First-principles data

amorphous In-Zn oxide (In:Zn = 2:1), O atom (bonded to 2 In and 2 Zn; 2.83 Å from the defect) at an O vacancy holding one H (charge -1; as H on metal; the missing O was bonded to 3 In and 1 Zn; nearest metals Zn at 1.8 Å, In at 1.8 Å, In at 2.2 Å, Zn at 2.9 Å and In at 3.2 Å) / HSE06 on r2SCAN geometries (remark: such values missed their lab check; a learned potential made the glass; it may ionize in a larger cell; metals trap two of the electrons, and in HSE06 such forms are almost never as stable as charge +1) / ¹⁷O C_Q: -3.43 MHz
a-In–Ga–Zn–O with cation ratio In:Ga:Zn = 2:2:1, O atom (bonded to 3 Ga; 3.52 Å from the defect) at interstitial H (charge -1; as a hydroxyl; nearest metals Ga at 2.3 Å, In at 2.5 Å, In at 2.7 Å, In at 2.9 Å and Zn at 3.2 Å) / r2SCAN (remark: such values missed their lab check; a learned potential made the glass; metals trap two of the electrons, and in HSE06 such forms are almost never as stable as charge +1) / ¹⁷O C_Q: 5.71 MHz / η (EFG): 0.59
amorphous InGaZnO₄, O atom (bonded to 3 In and 1 Ga at 1.99 to 2.35 Å), sample 7, generated by quenching, no defect introduced / r2SCAN (remark: such values missed their lab check; a learned potential made the glass) / ¹⁷O C_Q: 3.43 MHz / η (EFG): 0.23
amorphous InZnO_x (In/Zn = 1/3), O atom (bonded to 2 In and 2 Zn; 3.61 Å from the defect) at an O vacancy (charge 0; the missing O was bonded to 1 In and 3 Zn; nearest metals Zn at 1.7 Å, In at 1.9 Å, Zn at 2.1 Å, Zn at 2.4 Å and Zn at 3.2 Å) / r2SCAN (remark: such values missed their lab check; a learned potential made the glass; it may ionize in a larger cell) / ¹⁷O C_Q: -1.59 MHz / η (EFG): 0.56